With r2SCAN, we obtain for Sr$_2$Pd$_3$Ga$_4$Si (P-4m2, No. 115) a ρλ figure of merit along the worst transport axis of 55.3 ×10⁻¹⁶ Ω m².

Calculations on NaEuFeH$_6$ (F-43m, No. 216) with r2SCAN yield a calculated minimum direct band gap of 0.22 eV.

Calculations on LaYGaAl (F-43m, No. 216) with r2SCAN yield a shortest La–Al distance of 3.20 Å, a shortest La–Ga distance of 3.20 Å and a shortest Y–Ga distance of 3.20 Å.

Calculations on KAsP2O8 (P-3) with r2SCAN yield a calculated band gap of 4.2 eV.

Calculations on A15 Zr$_3$Au (Pm-3n, No. 223) with r2SCAN yield an imaginary part of the interband dielectric function at 0.5 eV of 68, an imaginary part of the interband dielectric function at 0.75 eV of 47, an imaginary part of the interband dielectric function at 1 eV of 59, an imaginary part of the interband dielectric function at 1.25 eV of 44, an imaginary part of the interband dielectric function at 1.5 eV of 43 and an imaginary part of the interband dielectric function at 2 eV of 24.

With r2SCAN, we obtain for Sc$_5$Si$_2$Bi (I4/mcm, No. 140) an average Bader charge of Sc of 1.28 e, an average Bader charge of Si of -2.14 e and an average Bader charge of Bi of -2.13 e.

With r2SCAN, we obtain for La$_2$AuC$_2$ (C2/c, No. 15) a 450 nm reflectance of 19 %, a 550 nm reflectance of 45 %, a 633 nm reflectance of 52 % and a 650 nm reflectance of 52 %.

Calculations on KSnBr$_2$F (P2$_1$/m, No. 11) with r²SCAN+rVV10 yield an electron m* (∥ b) of 0.30 m_e, an electron m* at 13° relative to the c axis of 0.95 m_e and an electron mass in a direction 13° away from the perpendicular to the b–c plane of 1.8 m_e.